| crystal | space group | case | functional | atomic volume [A^3/atom] |
|---|---|---|---|---|
| Ni2Ag4Cu3Sn3 | P3m1 | - | PET-OMat-S (machine-learned potential) | 16.4 |
| Pt$_3$Ti$_2$S$_3$Se$_7$ | P3m1, No. 156 | at a pressure of 2 GPa | rev-vdW-DF2 | 19.7 |